| Compound | Case | Method | Remark | Interlayer shear phonon frequency with the layers treated as rigid [1/cm] | Interlayer breathing mode of rigid layers [1/cm] |
|---|---|---|---|---|---|
| 1T-CdI₂ bilayer in the AA (AbC AbC) configuration | registry given bottom first, anions in caps | optB86b-vdW | not checked against measurements | 12.0 | 22.4 |